4H-SiC(0001), with one H on each top Si atom, band of the antisymmetric C-H stretch of CH3 bonded to N (the 2nd highest in wavenumber of 3 such; 3 modes per cell) at the reacting site after the step Si-H* + Hf(NMe2)4 → Si-Hf(NMe2)3* + HNMe2, 1.0 nm² cell by r2SCAN+rVV10 (remark: the product may have lower forms) => avg. bond length (stretching bonds) 1.094 Å, Cartesian spring constant between the bonded atoms along the internuclear axis 29.2 eV/Å²
fluorinated monoclinic HfO2(001), with 7.6 bridging F per nm², Si atom (bonded to N and 3 C) of intact adsorbed SiMe3(NMe2), coverage 0.95 per nm² by HSE06 ΔSCF on r2SCAN+rVV10 geometries (remark: its lab check passed, but had no case like this; one of several forms of this termination; the surface is metastable, as it has a lower form) => binding energy E_b of the silicon 2p3/2 level with respect to the vacuum level of the surface without adsorbates (calibrated to one measured line) 106.39 eV
reaction Ir(Me-amd)(CO)2* → Ir(CH3NC(CH3)NCH2)(CO)2* + H* on Ir(111) precovered with 1.9 Me-amd per nm², 1.61 nm² cell, Me-amd: N,N'-dimethylacetamidinate by harmonic transition-state theory on rev-vdW-DF2 (remark: this method missed its lab check on clean surfaces' barriers; may be too fast, as any rise to the separated fragments isn't counted) => log10 of the rate constant of the forward reaction in s⁻¹ at 200 °C 7.7, log10 of the rate constant of the forward reaction in s⁻¹ at 300 °C 8.5, log10 of the rate constant of the forward reaction in s⁻¹ at 400 °C 9.2, log10 of the reactive sticking probability at 300 °C, assuming no blocking by the layer 0.0
otherwise H-covered Si(001)-2×1, reaction Sb(CH3)3(g) → Sb(CH3)2* + CH3* (dissociative adsorption) at neighbouring atoms of two dimers in one row (bare Si and bare Si), 2.36 nm² cell by transition-state theory on RPBE//r2SCAN+rVV10 (remark: r2SCAN+rVV10 missed its lab check on barriers) => common logarithm of the rate constant in s⁻¹ for the adsorbed reactant to cross the barrier at 400 °C 2.6, common logarithm of the rate constant in s⁻¹ for the adsorbed reactant to cross the barrier at 600 °C 5.0, common logarithm of the rate constant in s⁻¹ for the adsorbed reactant to cross the barrier at 800 °C 6.4, common logarithm of the rate constant in s⁻¹ for the adsorbed reactant to cross the barrier at 1000 °C 7.4
the aqueous cleavage of the Sn-O bond of Sn(OH)F2-OSn(OH)3 (a cluster model of SnO2) by HCl, 3 further explicit waters, etchant at 1 mol/L, its parts already together, a path on which the metal first binds the new group by PBE0-D3(BJ)/SMD//B3LYP-D4 (remark: this method missed its lab check; the change with temperature is unreliable; the metal has fewer neighbors than in many solids, so may react far more easily than its film; the metal may hold too few waters; ωB97M-V's barriers on metals are below measured ones; forms with a further bridge, which can be much lower, were left out) => log10(k_Eyring/s⁻¹) per bond at 80 °C with 1 mol/L pre-associated etchant 4.5
ZnO (zinc oxide), (N_O–Na_Zn) defect complex, charge +2, C1 symmetry, local vibrational mode: the 2nd highest of 2, mostly of atoms other than the defect's N, in a phonon gap by r²SCAN (remark: its lab check passed, but had no case like this) => Δω_harm (¹⁴N → ¹⁵N at the defect N) -0.5 cm-1
vacuum-separated Hf0.5Zr0.5O2 (010) slab containing 6 cation planes and constructed from the non-centrosymmetric orthorhombic structure (space group Pca2_1), polar axis c, Hf and Zr in alternate planes, at -1.5% biaxial strain, bare by LDA on r2SCAN+rVV10 geometries (remark: not checked against measurements; it may have no barrier to the lower form; only metastable) => E_surf (mean of both faces, relative to the equally strained crystal) 2.1 J/m^2, energy relative to the unstrained bulk monoclinic (P21/c) phase 605.3 meV per cation, magnitude of the vacuum-level offset between the two faces 0.00 eV
H/Ru(0001) (1 ML, fcc hollow), C atom (in a molecule with no bond to the surface; bonded to 3 H and C; one of 2 alike) of intact adsorbed SiMe3(NEt2), coverage 0.99 per nm² by r2SCAN+rVV10 (remark: at best metastable, as a reacted form is lower) => d(C–H) 1.09 Å, bonded C–C distance 1.53 Å, vertical position with respect to the top non-H surface atom prior to adsorption 3.9 Å
CH2OH adsorbed on Mo(110) precovered with 1.7 C6H6 per nm², 1.75 nm² cell by r2SCAN+rVV10//rev-vdW-DF2 (remark: the same calculation in rev-vdW-DF2 missed its lab check on clean surfaces; the clean surface's cell may differ in width) => change in adsorption energy relative to the clean surface (positive = weaker binding) 0.08 eV
a-InGaZnO (In:Ga:Zn = 3:2:1), O atom (bonded to 1 In, 1 Ga and 1 Zn; 3.28 Å from the defect) at an O vacancy holding two H (charge +2; as one H on metal and a hydroxyl; the missing O was bonded to 1 In, 1 Ga and 1 Zn; nearest metals Zn at 1.9 Å, Ga at 1.9 Å, In at 2.3 Å, Ga at 3.3 Å and In at 3.7 Å) by r²SCAN (remark: not checked against measurements; a learned potential made the glass; without the cell's charged background, about 0.2 eV higher per unit of positive charge; with the core hole its sign may differ) => initial-state O 1s binding energy relative to the average for oxygen in the defect-free film 0.65 eV, initial-state contribution to the O 1s binding energy shift, referenced to the same atom with no defect present 0.26 eV
β-Si3N4(0001) with 6.0 NH2 and 6.0 NH per nm², band of the bend of NH bonded to Mo and Si (mixed with the Mo-N stretch of N bonded to C and Mo; one mode per cell) at the reacting site after the step N-H* + Mo(NtBu)2(NMe2)2 → N-Mo(NtBu)2(NMe2)* + HNMe2, 1.5 nm² cell by r2SCAN+rVV10 (remark: such values missed their lab check in r2SCAN+rVV10; the product may have lower forms) => harmonic vibrational wavenumber ν̃ 1128 cm-1
amorphous-phase In2O3, In atom (bonded to 5 O; to 6 O without the defect; 3.04 Å from the defect) at interstitial H (charge +1; as a hydroxyl; nearest metals In at 2.5 Å, In at 2.6 Å, In at 2.7 Å, In at 2.8 Å and In at 3.0 Å) by HSE06 on r2SCAN geometries (remark: such values missed their lab check, which had only other elements; a learned potential made the glass) => nuclear quadrupole interaction constant C_Q(¹¹⁵In) -131 MHz
amorphous ternary oxide containing indium and gallium in a mole ratio of 1 to 2, In atom (bonded to 6 O; to 5 O without the defect; 3.38 Å from the defect) at interstitial H (charge +1; as a hydroxyl; nearest metals Ga at 2.4 Å, In at 2.6 Å, Ga at 3.1 Å, Ga at 3.2 Å and In at 3.2 Å) by r²SCAN (remark: not checked against measurements; a learned potential made the glass; includes a lasting rearrangement of the glass; without the cell's charged background, about 0.2 eV higher per unit of positive charge; with the core hole its sign may differ) => initial-state In 1s binding energy relative to the average for indium in the defect-free film 0.20 eV, initial-state contribution to the In 1s binding energy shift, referenced to the same atom with no defect present -0.02 eV
layer-ordered wurtzite AlN with all dopants in every second basal plane (Mg on 12.5% and Hf on 12.5% of all cation sites), stress-free, Al36Mg6Hf6N48 cell, lowest unconstrained path found for polarization reversal in 48 formula units by r²SCAN (remark: not checked against measurements) => switching barrier E_b 72.9 meV per formula unit
a-InGaZnO (In:Ga:Zn = 2:3:1), Ga atom (bonded to 4 O; 2.95 Å from the defect) at an O vacancy (charge +2; the missing O was bonded to 2 In, 1 Ga and 1 Zn; nearest metals In at 2.3 Å, Zn at 2.3 Å, In at 2.9 Å, Ga at 2.9 Å and Ga at 3.4 Å) by HSE06 on r2SCAN geometries (remark: such values missed their lab check; a learned potential made the glass) => ⁷¹Ga quadrupolar coupling constant C_Q -24.0 MHz
HfO2 (polar orthorhombic, No. 29) doped with Sr and W on 6.25% and 6.25% of the cation sites respectively, stress-free, one quasi-random Hf28Sr2W2O64 cell by HSE (remark: not checked against measurements) => mean optical dielectric constant 4.47